{"compound": "Al3Pt5", "space_group": "No. 55", "method": "GGA-PBEsol", "net magnetization [μB/atom]": 0.0}
{"compound": "B6Nb2Ta3 (081)", "space_group": "No. 65", "method": "r²SCAN", "surface energy γ [J/m2]": 3.2}
{"compound": "Ba8V7O22", "space_group": "C2/m", "method": "r2SCAN+U", "bulk modulus K [GPa]": 96}
{"compound": "RbSrCl3", "space_group": "R-3", "method": "r²SCAN", "density [g/cc]": 2.56, "energy above the convex hull of competing phases [meV per atom]": 34, "crystal binding energy relative to isolated atoms [eV/atom]": 3.87}
{"compound": "H6Ni2TiZr", "space_group": "No. 38", "method": "r²SCAN", "density [g/cc]": 5.94, "energy above the convex hull of competing phases [meV per atom]": 7, "crystal binding energy relative to isolated atoms [eV/atom]": 3.78, "D(EF) [per eV per atom]": 0.27}
{"compound": "AlHSe2 (001)", "space_group": "No. 6", "method": "r²SCAN", "surface energy γ [J/m2]": 0.1}
{"compound": "AlInO3", "space_group": "No. 194", "method": "DD-r2SCANH with spin-orbit coupling", "calculated bandgap energy [eV]": 5.5}
{"compound": "Sc2Tb (10-11)", "space_group": "No. 166", "method": "r²SCAN", "surface energy γ [J/m2]": 1.1}